- Ni3Mg2Si (space group R-3m): mBEEF near-Fermi-level density of states (DOS, window half-width ≈ 0.2 eV) 0.369 states/eV per atom
- Sc2Zr2FeRuCo2 (space group I4mm), +2.4% biaxial strain in the (001) plane: GGA-PBEsol near-Fermi-level density of states (DOS, window half-width ≈ 0.2 eV) 0.425 states/eV per atom, total energy per atom referenced to zero strain 17.76 meV atom⁻¹, average in-plane normal stress (+ tensile, − compressive) 7.469 GPa
- Cu2AgPd3 (space group P-3m1), +2.4% shear strain between [11-20] and [0001]: HSE near-Fermi-level density of states (DOS, window half-width ≈ 0.2 eV) 0.318 states/eV per atom, total energy per atom referenced to zero strain 1.095 meV atom⁻¹, shearing stress 1.046 GPa
- CsCl-type LiPd (space group Pm-3m), +3% biaxial strain in the (111) plane: r²SCAN near-Fermi-level density of states (DOS, window half-width ≈ 0.2 eV) 0.286 states/eV per atom, mean Fermi velocity ⟨v_F⟩ 8.708 10⁵ m/s, total energy per atom referenced to zero strain 10.75 meV atom⁻¹, average in-plane normal stress (+ tensile, − compressive) 4.328 GPa
- InPd3 (space group Pm-3m), -1% uniaxial strain along [001]: LDA near-Fermi-level density of states (DOS, window half-width ≈ 0.2 eV) 0.806 states/eV per atom, mean Fermi velocity ⟨v_F⟩ 3.611 10⁵ m/s, total energy per atom referenced to zero strain 0.287 meV atom⁻¹, σ (uniaxial, tension positive) -0.612 GPa
- NbTa2C3 (space group Immm): SG4 near-Fermi-level density of states (DOS, window half-width ≈ 0.2 eV) 0.310 states/eV per atom
- Pt3Au5 (space group P4/mmm): GGA-PBEsol near-Fermi-level density of states (DOS, window half-width ≈ 0.2 eV) 0.518 states/eV per atom, G_VRH 39.14 GPa, aggregate Young's modulus Y (VRH) 110.7 GPa, C11 275.0 GPa, C12 172.4 GPa, C13 196.5 GPa
- Bi2TlAl (space group I-42d): MS-B86bl near-Fermi-level density of states (DOS, window half-width ≈ 0.2 eV) 0.098 states/eV per atom